Calculated properties

| Crystal | System | Method | Remark | Shear domain-wall energy per unit length in the FK model [eV/nm] | Tensile domain wall energy γ$_{DW}$ from the Frenkel-Kontorova model [eV/nm] | Tensile domain wall width (Frenkel-Kontorova model) [nm] |
|---|---|---|---|---|---|---|
| AbBcBbA BcCaCcB to AbBcBbA CaAbAaC sliding transition of a parallel MoSi$_{2}$N$_{4}$ bilayer | out-of-plane pressure of 8 GPa, stacking labeled bottom to top, anions in uppercase | r2SCAN+rVV10 | not checked against measurements | 2.832 | 4.749 | 6.91 |
| bilayer of BiTeBr (Br-Bi-Te from the bottom) on BiTeBr (Te-Bi-Br from the bottom) sliding from AbC AcB to AbC BaC stacking | site order: bottom to top, uppercase = anion | rev-vdW-DF2 | not checked against measurements; sensitive to the choice of valence shells | 0.474 | 0.781 | 4.84 |
| bilayer MoSSe along the AbA BcB → AbA CaC sliding path (bottom layer Se-Mo-S, top layer S-Mo-Se, read upward) | biaxially strained by +4%, stacking written from the bottom layer up, anion sites capitalized | optB86b-vdW | not checked against measurements; sensitive to the choice of valence shells | 0.861 | 1.393 | 5.31 |
| bilayer of SnSSe (S-Sn-Se from the bottom) on SnSSe (Se-Sn-S from the bottom) sliding from AcB CaB to AcB AbC stacking | site order: bottom to top, uppercase = anion | rev-vdW-DF2 | not checked against measurements; sensitive to the choice of valence shells | 0.788 | 1.280 | 5.12 |
| In$_{2}$S$_{3}$ bilayer (α-In$_{2}$Se$_{3}$ type) with the upper layer fourfold side down on the lower layer fourfold side up, sliding from AcBbA BcCaB to AcBbA CaAbC | biaxially strained by -2%, stacking written from the bottom layer up, anion sites capitalized | optB86b-vdW | not checked against measurements; a layer's own planes slip at some shifts, so it may keep its form only by symmetry | 0.625 | 1.175 | 6.83 |
| an antiparallel bilayer of CdI2-type CaCl2 sliding from AbC AcB to AbC BaC stacking | sites lettered from the bottom, anions in capitals | rev-vdW-DF2 | not checked against measurements | 0.429 | 0.670 | 4.59 |
| bilayer InTe (GaSe-type, parallel) under interlayer sliding AbbA BccB → AbbA CaaC | site order: bottom to top, uppercase = anion | rev-vdW-DF2 | not checked against measurements; sensitive to the choice of valence shells | 0.660 | 1.082 | 5.24 |